{"formula": "Mo", "sg": "Im-3m", "case": "ordered alloy with Sn substituting for 1 of 16 Mo atoms, uncharged Mo15Sn ordered cell, symmetry Pm-3m", "xc": "r2SCAN", "remark": "good to about 1 Å³", "ΔV per Sn atom vs. the undoped host [Å^3]": 4.1}